First-principles data

formula; space group; functional; result
Ti5C4H; C2/m; DFT-r2SCAN; "r2SCAN λ⟨ω²⟩ with spin-orbit correction where applied 733 meV²; logarithmically averaged phonon energy ħω_log 43.8 meV"
Bi5Ti3Rb; P6/mmm; Eliashberg theory (on r²SCAN's linear response, with PBEsol's spin-orbit correction); "r2SCAN λ⟨ω²⟩ with spin-orbit correction where applied 135 meV²; Allen-Dynes logarithmic average frequency ωln (r2SCAN, any SOC correction included) 11.7 meV"
Hf2AsTe2; R-3m; Eliashberg theory (on r²SCAN's linear response, with PBEsol's spin-orbit correction); "r2SCAN λ⟨ω²⟩ with spin-orbit correction where applied 77 meV²; Allen-Dynes logarithmic average frequency ωln (r2SCAN, any SOC correction included) 11.4 meV"
RhMg3Y; P21/m; DFT-r2SCAN; "r2SCAN λ⟨ω²⟩ with spin-orbit correction where applied 91 meV²; Allen-Dynes logarithmic average frequency ωln (r2SCAN, any SOC correction included) 14.4 meV"